DFT results

compound	functional	remark	bond strength (BDE, 0 K) [eV]
reaction NbOF3(g) → NbOF2(g) + F(g)	r2SCAN-D4//ωB97X-D3(BJ)	not checked against measurements	6.30
gas-phase dissociation Zr(MeCp)2(OMe) → Zr(MeCp)(OMe) + MeCp	B2GP-PLYP-D3(BJ)//ωB97X-D3(BJ)	not checked against measurements	4.59